Calculated properties

We ran DFT-r2SCAN on a Co$_8$Ti(110) slab (No. 139) (film thickness 10.5 Å) (remark: doubtful) and found that its work function is 4.25 eV. When a Cr$_2$LaP$_2$(101) slab (No. 139) (film thickness 7.1 Å) is calculated with DFT-HSE06 (remark: doubtful), the work function is 4.10 eV. We ran DFT-r2SCAN on a L12 Rh$_3$Ta(111) slab (film thickness 6.7 Å) and found that its work function is 5.05 eV. We ran mTASK on an AgPdSr$_2$(110) slab (No. 225) (film thickness 5.3 Å) (remark: doubtful) and found that its work function is 1.34 eV. When a Ta$_2$Ti(110) slab (No. 139) (film thickness 7.0 Å) is calculated with vdW-DF-C09, the work function is 4.39 eV. We ran rev-vdW-DF2 on a PtCuCaGe$_2$(100) slab (No. 119) (film thickness 8.4 Å) and found that its work function is 4.11 eV. We ran DFT-r2SCAN on a Zn$_4$Sc$_3$Si$_2$(10-10) slab (No. 189) (film thickness 11.1 Å) and found that its work function is 3.37 eV. When a (001) surface slab of Bi$_2$Pd$_4$Sr (~11 Å thick, indexed on the ordered crystal's axes, outermost Bi replaced by As) is calculated with DFT-PBEsol, the work function is 3.87 eV. We ran HISS on the (010) surface of In5P2Sb3 (Immm) (11.5 Å film) and found that its work function is 4.50 eV. When an Au$_3$RhCa$_4$(10-10) slab (No. 166) (film thickness 5.7 Å) is calculated with DFT-r2SCAN, the work function is 2.87 eV. We ran DFT-PBEsol on an IrFeRuSi(110) slab (No. 216) (film thickness 4.2 Å) and found that its work function is 4.97 eV. We ran DFT (LDA) on an InCuPd$_4$(010) slab (No. 12) (film thickness 7.6 Å) and found that its work function is 4.96 eV.